DFT results

At the r2SCAN+rVV10 level, a surface O atom (bonded to 3 Al, and to C of the adsorbate; 0.2 Å above the adsorbate-free surface's top heavy atom) beside intact adsorbed acetic acid on clean α-Al2O3(1-102) surface (surface coverage 0.82 nm⁻²) (remark: at best metastable, as a reacted form is lower) shows a smallest bond length d(O–Al) of 1.90 Å, a longest O–Al bond of 2.15 Å and a distance from surface O to the bonded C atom of the adsorbate of 1.51 Å.